DFT results

Compound, Space group, System, Functional, Remark, γ_surf [J/m²]
NbEuLaSrO6(1 0 0) surface, "P-1, no. 2", -, DFT (r2SCAN), -, 0.95
ordered Ba0.75Ca0.25Si2(10-11) surface, "R32, no. 155", -, DFT (r2SCAN), -, 0.80
Zr3O3N2(1 1 0) surface, "Cmcm, no. 63", -, r²SCAN+rVV10, -, 1.26
Nb2O5, C2, (100) surface, DFT (r2SCAN), perhaps lowered by a distortion, 0.42